formula	symmetry	method	highest lattice vibrational frequency [cm⁻¹]	frequency of the highest longitudinal optical (LO) mode at the Γ point [cm⁻¹]	centroid of the phonon DOS [cm⁻¹]	first-moment Debye temperature [K]	largest gap in the phonon spectrum [cm⁻¹]	ZPE [meV per atom]
yttrium oxyorthogermanate	P21/c, #14	r2SCAN meta-GGA	858	851	359	690	108	66.8